Compound; System; Functional; Remark; Result
clean m-HfO2(-111); "surface Hf atom (bonded to 6 O, and to N of the adsorbate; 1.2 Å below the adsorbate-free surface's top heavy atom) beside reacted SiH2(NHtBu)2 (split into C4H12NSi (on Hf and O) and C4H10N (on Hf)), at a coverage of 0.76/nm²"; PBEsol ΔSCF on r2SCAN+rVV10 geometries; "its lab check passed, but had no case like this; other products may be lower; less sure for a transition metal in a compound"; Hf 4f7/2 core-level shift with respect to the substrate line -0.43 eV
(0001) face of beta-Si3N4 bearing 6.0 NH2 and 6.0 NH species per square nanometre; "Hf atom (in C9H17HfN2; bonded to 2 N and 5 C, and to N of the surface) of the adsorbed product of the step N-H* + HfCp(NMe2)3 → N-Hf(C5H5)(NMe2)2* + HNMe2, at a coverage of 0.67/nm²"; HSE06 ΔSCF on r2SCAN+rVV10 geometries; "not checked against measurements; the product may have lower forms; less sure for a transition metal in a compound"; Hf 4f7/2 BE shift vs. Hf bound to 3 N and 5 C in CpHf(NMe2)3 vapor -0.66 eV
α-cristobalite SiO2(101) surface with 4.9 single silanol groups per nm²; "Hf atom (in C3H9HfO3; bonded to 3 O, and to 2 O of the surface) of the adsorbed product of the step O-H* + Hf(OMe)4 → O-Hf(OMe)3* + MeOH, at a coverage of 0.61/nm²"; r2SCAN ΔSCF on r2SCAN+rVV10 geometries; "not checked against measurements; the product may have lower forms; less sure for a transition metal in a compound"; "core-level Hf 4f7/2 binding-energy shift (relative to Hf bonded to 4 O in gaseous Hf(OMe)4) 0.71 eV; initial-state part of the Hf 4f7/2 shift (relative to Hf bonded to 4 O in gaseous Hf(OMe)4) 1.38 eV; final-state (screening) part of the Hf 4f7/2 shift (relative to Hf bonded to 4 O in gaseous Hf(OMe)4) -0.67 eV"